Computed values

Compound  Symmetry  Theory  Density of states at the Fermi energy [per eV per atom]
Nb4Pd4Pt3  C2/m, #12  r2SCAN meta-GGA  0.55
K4LiO8Pu3  C2/m, #12  r2SCAN+U  0.21
InNb14Ta  P4/mmm, #123  r2SCAN meta-GGA  1.12
Ag2AuGe  C2/c  r2SCAN meta-GGA  0.30
Ta2Nb5Pd2  P-1  r2SCAN meta-GGA  0.91
CaScGa2Al2  P-3m1  r2SCAN meta-GGA  0.49
SrLaPt2  P4/mmm  r2SCAN meta-GGA  0.40
Br6La4Si  Pbam, #55  r2SCAN+rVV10  0.38
Nb5Ta2Ti2  P-1, #2  r2SCAN meta-GGA  1.44
Ga2Pd6Sb  P-62m, #189  r2SCAN meta-GGA  0.34
CuPdTa  P-6m2, #187  r2SCAN meta-GGA  0.69
Ir2NbNi  P4/mmm, #123  r2SCAN meta-GGA  0.37
Sm2Ir3Ge5  Ibam  r2SCAN meta-GGA  0.34
BiSc2MoO8  Cmmm  r2SCAN meta-GGA  0.14
Cu2PtSc5  I4/mcm, #140  r2SCAN meta-GGA  1.05
In2Pd9Sb  P4/mmm, #123  r2SCAN meta-GGA  0.53
Al2Ca5Sn5  C2/m, #12  r2SCAN meta-GGA  0.18
MgTiZn2  P4/mmm, #123  r2SCAN meta-GGA  0.34
Cl8CsMn2Sr  P-3, #147  r2SCAN+U+rVV10  0.67
Ga2La3Zn3  Cmcm, #63  r2SCAN meta-GGA  0.60
GaLa2P3Pt4  P-4m2, #115  r2SCAN meta-GGA  0.36
Au4BiInSn2  I4/mmm, #139  r2SCAN meta-GGA  0.38
Ca5MgPd6  Immm  r2SCAN meta-GGA  0.36
Ag7La3Si4  C2/m, #12  r2SCAN meta-GGA  0.31
V5CrFe2  I4/mmm  r2SCAN meta-GGA  0.51
Hf3PdPt2ZnIn2  Amm2  r2SCAN meta-GGA  0.23
Au3Ga2Te4  C2/c, #15  r2SCAN+rVV10  0.14
NbSc2  C2/m, #12  r2SCAN meta-GGA  0.85
Al2Au5Bi  Immm, #71  r2SCAN meta-GGA  0.34
Ag2CaMg3  P6/mmm, #191  r2SCAN meta-GGA  0.41
B2 CaPd  -  r2SCAN meta-GGA  0.33
GeNi5Se2  I4/mmm, #139  r2SCAN+rVV10  0.43